Computed values

Within DFT (PBEsol), Cr₄AgHgSe₈ (space group F4̄3m, #216) is found to have a volume of 21 Å³/atom.
VRhCoPd (space group Pmmm, #47) was studied in PBEsol+SOC (remark: doubtful), where its near-Fermi-level density of states (DOS, window half-width ≈ 0.2 eV) equals 0.689 states/eV per atom, its largest local magnetic moment (spin contribution) equals 1.092 Bohr magnetons and its magnitude of the largest atomic orbital magnetic moment equals 0.053 Bohr magnetons.
Within r2SCAN+rVV10, InB₄P₃Sb₂ (space group R3m, #160) is found to have a volume of 17 Å³/atom.
Within WC, InAl₃P₄ (space group Amm2, #38) ((100) in-plane biaxial strain of -1%) is found to have a calculated E_g (direct) of 1.419 eV.
Within PET-OMat-S (machine-learned potential), Ga₅N₂P₂Sb (space group I4̄m2, #119) is found to have a formation energy of -0.1 eV atom⁻¹.
Within r2SCAN meta-GGA, In₆Al₂Sb₃As₅ (space group R3m, #160) is found to have a formation energy of -0.3 eV atom⁻¹.
NbMoSe₄ (space group P3̄m1, #164) was studied in r2SCAN+rVV10, where its volume equals 22 Å³/atom.
Within EAM (force field), Ni₅Cu₂Au₂ (space group Immm, #71) ((001) in-plane biaxial strain of -1%) is found to have a total energy per atom referenced to zero strain of 1.643 meV/atom and a mean in-plane normal stress in the tension-positive convention of -2.147 GPa.
Within PET-OMat-S (machine-learned potential), Cu₄SnGeTe₆ (space group Cm, #8) (uniaxially strained by +0.5% along [010]) is found to have a volume of 29 Å³/atom.
C2N4O4S3 (space group C2/c) (-1% biaxial strain in the (001) plane) was studied in r2SCAN+rVV10, where its calculated E_g (direct) equals 1.866 eV.
PdAu₂In₄ (space group R3̄m, #166) was studied in SevenNet-l3i5 (machine-learned potential), where its formation energy equals -0.3 eV atom⁻¹.
Ni₂CuAl₆ (space group Immm, #71) was studied in DFT (PBEsol), where its calculated electronic band gap equals 0.0 eV.
Ti4RuCo4Ni (space group P4/mmm) (+0.75% biaxial strain in the (001) plane) was studied in PET-OMat-S (machine-learned potential), where its total energy per atom referenced to zero strain equals 1.521 meV/atom and its mean in-plane normal stress in the tension-positive convention equals 2.491 GPa.
Within HSE06 hybrid DFT, GaAl₇As₈ (space group Pmm2, #25) (remark: doubtful: it includes the strain energy of another functional's geometry) is found to have a formation energy of -0.6 eV atom⁻¹.
Mn6FeInO2 (space group Fm-3m) was studied in LDA+U, where its near-Fermi-level density of states (DOS, window half-width ≈ 0.2 eV) equals 0.579 states/eV per atom, its spin polarization near the Fermi level equals -24.05 % and its largest local magnetic moment (spin contribution) equals 4.052 Bohr magnetons.
Within HSE06 hybrid DFT, Sc₂NaAgTe₄ (space group Ima2, #46) is found to have a calculated electronic band gap of 1.3 eV.
Within HSE06 hybrid DFT, Pd₃InSn₂ (space group P6₃/mmc, #194) is found to have a calculated electronic band gap of 0.0 eV.
ZrPt6Ag (space group P4/mmm) was studied in WC, where its near-Fermi-level density of states (DOS, window half-width ≈ 0.2 eV) equals 0.868 states/eV per atom.
Hf₄AlC₂Te (space group P6̄m2, #187) was studied in r2SCAN meta-GGA, where its calculated electronic band gap equals 0.0 eV.
KBiSn₂O₆ (space group R3, #146) was studied in DFT (PBEsol), where its median of the optical transition energies equals 6.552 eV.
Within DFT (PBEsol), FeCoPdNi (space group P2/m, #10) ((001) in-plane biaxial strain of +1%) is found to have a near-Fermi-level density of states (DOS, window half-width ≈ 0.2 eV) of 0.946 states/eV per atom, a mean carrier speed at the Fermi energy of 3.114 10⁵ m/s, a spin polarization near the Fermi level of -68.18 %, a largest local magnetic moment (spin contribution) of 2.820 Bohr magnetons, a total energy per atom referenced to zero strain of 3.098 meV/atom and a mean in-plane normal stress in the tension-positive convention of 4.317 GPa.
Within SevenNet-0 (machine-learned potential), Mg₈Cu₅AuGe₂ (space group C2/m, #12) is found to have a volume of 17 Å³/atom.
Within r2SCAN meta-GGA, MnBi2FeO6 (space group R-3) is found to have a density of 8.692 g/cm^3, an average nearest-neighbor distance of 2.037 angstrom, a lattice parameter a of 5.647 angstrom, a c of 12.96 angstrom and an average Mn-site bond length (6 nearest neighbors) of 1.928 angstrom.
Within DFT (PBEsol), Be₅Fe (space group F4̄3m, #216) (uniaxially strained by -1.5% along [001]) is found to have a volume of 8 Å³/atom.